[r²SCAN+U] pyroxene CaCoGe2O6: average Ca vibrational frequency ωav = 210 cm^-1, average Co vibrational frequency ωav = 206 cm^-1, average Ge vibrational frequency ωav = 296 cm^-1, average O vibrational frequency ωav = 462 cm^-1
[DFT-r2SCAN] Sc6Te2S in C2/m: bulk resistivity at room temperature = 86 uOhm cm
[r²SCAN and r²SCAN+rVV10] Ca(H2PO4)2·H2O in P-1, no. 2: total (electronic + ionic) dielectric constant = 6
[r²SCAN with spin–orbit coupling] Rb2CdO2 in Pbcn, no. 60, n-type carriers: 900 K Seebeck coefficient when doped to 1e+18 carriers per cubic centimeter = -516 μV/K, 900 K Seebeck coefficient when doped to 1e+19 carriers per cubic centimeter = -320 μV/K, 900 K Seebeck coefficient when doped to 1e+20 carriers per cubic centimeter = -143 μV/K
[HSE06 with spin–orbit coupling] LiMg(NH3)2(BH4)3 in P63/m, no. 176, n-type carriers: 600 K Seebeck coefficient when doped to 1e+18 carriers per cubic centimeter = -582 μV/K, 600 K Seebeck coefficient when doped to 1e+19 carriers per cubic centimeter = -385 μV/K, 600 K Seebeck coefficient when doped to 1e+20 carriers per cubic centimeter = -206 μV/K, 600 K Seebeck coefficient when doped to 1e+21 carriers per cubic centimeter = -89 μV/K
[r²SCAN with spin–orbit coupling] AgCu3In4Te8 in P1, no. 1 (remark: The undoped crystal's own electrons and holes change the coefficient by 10 μV/K or more up to 10¹⁸ per cm³ at 600 K and up to 10¹⁹ at 900 K, and the second set's often at heavier doping and lower temperature too. Those values, of which some even have their sign reversed, hang on the gap, and on giving electrons and holes the same relaxation time. r2SCAN usually makes a gap too narrow. HSE06 gives these bands a gap of 0.75 eV): carrier concentration n = p in the undoped material at 300 K = 5.5e+15 per cm³, carrier concentration n = p in the undoped material at 600 K = 3.4e+17 per cm³, carrier concentration n = p in the undoped material at 900 K = 2.1e+18 per cm³
[DFT-r2SCAN] LiTaO2 in P63/mmc, no. 194: √⟨u²⟩ per Cartesian component for Li at 298 K = 0.112 angstrom, √⟨u²⟩ per Cartesian component for Ta at 298 K = 0.043 angstrom, √⟨u²⟩ per Cartesian component for O at 298 K = 0.062 angstrom
[r²SCAN+rVV10] C8H10O8P2U in P21/c (remark: without LO-TO splitting): top zone-centre optical mode = 3173 cm^-1